Simulation summary

CsKO3Te in P-3m1
functional: r²SCAN+rVV10
mass per unit volume: 4.40 g/cm^3
energy above the lowest-energy combination of other phases: -6 meV/atom
atomization energy per atom: 3.81 eV/atom

Ca7Pd2Sr in C2/m
functional: DFT-r2SCAN
mass per unit volume: 2.74 g/cm^3
energy above the lowest-energy combination of other phases: 31 meV/atom
atomization energy per atom: 2.77 eV/atom
Fermi-level density of states: 0.60 per eV per atom

BaCa2I6 in P-31m
functional: r²SCAN+rVV10
mass per unit volume: 4.03 g/cm^3
energy above the lowest-energy combination of other phases: 51 meV/atom
atomization energy per atom: 3.59 eV/atom

BaBiLi in P6_3/mmc
functional: r²SCAN+rVV10
mass per unit volume: 5.92 g/cm^3
energy above the lowest-energy combination of other phases: -70 meV/atom
atomization energy per atom: 3.17 eV/atom